First-principles data

| crystal | space group | case | lab value | theory | remark | result |
|---|---|---|---|---|---|---|
| Zn3NiTe5 | P1 | - | - | r²SCAN+rVV10 | - | calculated energy gap 0.00 eV |
| Ti2SiS5 | P-1 | - | - | r²SCAN+rVV10 | - | cell volume per atom 18.4 Å³ per atom |
| BiSnF5 | Pbca | - | - | r²SCAN+rVV10 | - | D_calc 6.61 g/cc; energy relative to competing phases 21 meV atom⁻¹; cohesive energy per atom 4.05 eV per atom |
| Cu2BeO3 | P-4m2 | - | - | r²SCAN+U | - | D_calc 5.43 g/cc; energy relative to competing phases 28 meV atom⁻¹ |
| K2SeI6 | P21/c | - | - | r²SCAN+rVV10 | - | shear modulus of elasticity 5 GPa; Young modulus 14 GPa |
| Nb3W3Mn7 | R3m | (11-23) face | - | r2SCAN meta-GGA | - | surface energy σ 2.60 J m-2 |
| Gd2Ni2O5 | P4/mmm | (111) face | - | r²SCAN+U | perhaps lowered by a distortion | surface energy σ 0.65 J m-2 |
| Ti2NbCdC2 | P63/mmc | - | - | r2SCAN meta-GGA | - | cell volume per atom 13.7 Å³ per atom |
| CaMn4Fe3O12 | Im-3 | - | - | r2SCAN meta-GGA | - | magnetization M 0.00 μ_B/atom |
| Mn2GeVTe2 | Cmcm | - | - | r²SCAN+rVV10 | - | ΔE_f -0.32 eV per atom |
| AlNb2N3 | P63/mmc | - | - | r2SCAN meta-GGA | - | ΔE_f -1.38 eV per atom |
| TiNbFe2 | Fm-3m | - | - | GGA-PBEsol | - | ΔE_f -0.24 eV per atom |
| NaCl-type barium monosulfide | - | - | cohesive energy 214.6 kcal/mol (rock salt) | AFQMC on cohesion (with the RPA's size correction) | - | auxiliary-field QMC cohesive energy E_coh 4.90 eV per atom; correlation fraction of the cohesive energy (E_coh^corr/E_coh) 28 % |
| Fe6CoRhPt | P-3m1 | (10-10) face | - | r2SCAN meta-GGA | - | vacuum work function 4.31 eV |
| dolomite-type BaTi(BO3)2 | R-3 | - | - | r²SCAN+rVV10 | - | ΔE_f -3.10 eV per atom |
| BaN4 | Fmmm | - | - | r2SCAN meta-GGA | - | maximum local magnetic moment 0.14 Bohr magnetons; saturation magnetisation μ_0M_s 0.00 T; magnitude of the spin polarization at the Fermi level 0.00 %; energy advantage of parallel spin alignment over the best alternative arrangement -19.9 meV per magnetic atom |